[GGA-PBEsol] trigonal Ti6AuAs2 [P31m], neutral C_{i}, 27-atom cell: density of states within about 0.4 eV of the Fermi energy = 0.742 states/eV per atom
[r2SCAN+rVV10] monoclinic ZrCu7Al5 [Cm], Zn_{Al} (next to 5 Al, 8 Cu and 1 Zr), 1 in 10: density of states within about 0.4 eV of the Fermi energy = 0.289 states/eV per atom
[r2SCAN+SOC] Nb3TiC2Ge2 [P3m1], Zr substituting for Ti, 1 in 4: density of states within about 0.4 eV of the Fermi energy = 0.440 states/eV per atom
[r²SCAN] tetragonal Zr2Rh2Au [P4/mbm], Nb_{Zr}, 1 in 12: density of states within about 0.4 eV of the Fermi energy = 0.642 states/eV per atom
[r²SCAN] FeNi6Ge [P4/mmm], neutral Ge vacancy, 32-atom cell: density of states within about 0.4 eV of the Fermi energy = 0.590 states/eV per atom, near-E_F spin polarization = -47.44 %, total magnetization of the cell = 26.27 Bohr magnetons, largest on-site spin moment = 3.237 Bohr magnetons
[r²SCAN] tetragonal Rh3Co5 [I-4m2]: density of states within about 0.4 eV of the Fermi energy = 0.823 states/eV per atom, near-E_F spin polarization = -58.30 %, largest on-site spin moment = 2.180 Bohr magnetons
[r²SCAN] orthorhombic Ag2CuAl2 [Imm2]: density of states within about 0.4 eV of the Fermi energy = 0.293 states/eV per atom
[HSE] rhombohedral Hf3ZrC2N2 [R3m]: density of states within about 0.4 eV of the Fermi energy = 0.190 states/eV per atom
[r²SCAN] tetragonal Sc3Co2Pd [P4/mmm], Al_{Co}, 1 in 8: density of states within about 0.4 eV of the Fermi energy = 0.436 states/eV per atom, near-E_F spin polarization = 29.18 %, largest on-site spin moment = 1.377 Bohr magnetons
[GGA-PBEsol] La6CoTe2 [P31m], neutral Co-on-Te antisite, 27-atom cell: density of states within about 0.4 eV of the Fermi energy = 1.191 states/eV per atom
[r²SCAN] Au5Sn [R32], Fe substituting for Au (next to 9 Au and 3 Sn), 1 in 20: density of states within about 0.4 eV of the Fermi energy = 0.326 states/eV per atom, near-E_F spin polarization = -24.33 %, total magnetization of the cell = 3.451 Bohr magnetons, largest on-site spin moment = 3.313 Bohr magnetons
[r²SCAN] ZrCo2Zn [P4/mmm], neutral Co vacancy, 32-atom cell: density of states within about 0.4 eV of the Fermi energy = 0.418 states/eV per atom